DFT results

Task: estimate the r2SCAN+rVV10 result for a surface Mo atom (bonded to 2 O and 10 Mo, and to C of the adsorbate; 1.0 Å below the adsorbate-free surface's top heavy atom) beside reacted AlEt3 (split into C4H10Al (on O) and C2H5 (on Mo)) on p(2×1)-O/Mo(110) (0.5 ML, threefold hollow) (adsorbed at a surface density of 0.89 × 10¹⁴ per cm²) (remark: other products may be lower).
Answer: shortest bond length Mo-O 2.04 Å, longest bond length Mo-O 2.23 Å, shortest bond length Mo-Mo 2.56 Å, longest bond length Mo-Mo 3.23 Å and bond length Mo-C (to the adsorbate) 2.44 Å

Task: estimate the r2SCAN+rVV10 result for a Mo atom (in ClMoO2; bonded to 2 O and Cl, and to O of the surface) of the adsorbed product of the step O-SiMe3* + MoO2Cl2 → O-MoO2Cl* + SiMe3Cl (earlier: SiMe3(NMe2) binds at O-H and loses NMe2 as HNMe2) on α-cristobalite SiO2 (101) with silanol number αOH = 4.9 nm⁻² (single silanols) (adsorbed at a surface density of 0.61 × 10¹⁴ per cm²) (remark: the product may have lower forms).
Answer: shortest bond length Mo-O 1.67 Å, longest bond length Mo-O 1.70 Å, bond length Mo-Cl 2.28 Å, bond length Mo-O (to the surface) 1.86 Å and height above the adsorbate-free surface's top heavy atom 1.4 Å

Q: What does r2SCAN+rVV10 give for a Mo atom (in ClMoO2; bonded to 2 O and Cl, and to 3 O of the surface) of the adsorbed product of the step MoO2Cl2 → MoO2Cl* + Cl* on bare rutile SnO2(110) (coverage 0.78 per nm²) (remark: the product may have lower forms)?
A: The shortest bond length Mo-O is 1.66 Å, the longest bond length Mo-O is 1.79 Å, the bond length Mo-Cl is 2.48 Å, the shortest bond length Mo-O (to the surface) is 1.93 Å, the longest bond length Mo-O (to the surface) is 2.45 Å and the height above the adsorbate-free surface's top heavy atom is 0.9 Å.

Q: What does r2SCAN+rVV10 give for a Mo atom (bonded to 2 O and 2 Cl, and to 2 Ru and Al of the surface) of intact adsorbed MoO2Cl2 on clean (110)-oriented RuAl surface (adsorbed at a surface density of 1.00 × 10¹⁴ per cm²) (remark: partly dissociated, with a bond stretched by over 18%; at best metastable, as a reacted form is lower)?
A: The shortest bond length Mo-O is 1.67 Å, the longest bond length Mo-O is 1.95 Å, the shortest bond length Mo-Cl is 2.40 Å, the longest bond length Mo-Cl is 2.78 Å, the shortest bond length Mo-Ru (to the surface) is 2.50 Å and the longest bond length Mo-Ru (to the surface) is 2.73 Å.

Q: What does r2SCAN+rVV10 give for a Mo atom (in ClMoO2; bonded to 2 O and Cl, and to 2 O of the surface) of the adsorbed product of the step O-H* + MoO2Cl2 → O-MoO2Cl* + HCl on hydroxylated (0001) slab of hexagonal La2O3 (OH coverage: 10.0 nm⁻²) (adsorbed at a surface density of 0.83 × 10¹⁴ per cm²) (remark: one of several forms of this termination; the surface is metastable, as it has a lower form; the product may have lower forms)?
A: The shortest bond length Mo-O is 1.70 Å, the longest bond length Mo-O is 1.75 Å, the bond length Mo-Cl is 2.47 Å, the shortest bond length Mo-O (to the surface) is 1.82 Å, the longest bond length Mo-O (to the surface) is 2.08 Å and the height above the adsorbate-free surface's top heavy atom is 0.8 Å.

Q: What does r2SCAN+rVV10 give for a Mo atom (in ClMoO2; bonded to 2 O and Cl, and to 2 O of the surface) of reacted MoO2Cl2 (split into ClMoO2 (on O and Y) and Cl (on Y)) on bixbyite Y2O3 exposing an adsorbate-free (111) plane (adsorbed at a surface density of 0.52 × 10¹⁴ per cm²) (remark: other products may be lower)?
A: The shortest bond length Mo-O is 1.68 Å, the longest bond length Mo-O is 1.76 Å, the bond length Mo-Cl is 2.45 Å, the shortest bond length Mo-O (to the surface) is 1.96 Å, the longest bond length Mo-O (to the surface) is 2.00 Å and the height above the adsorbate-free surface's top heavy atom is 1.2 Å.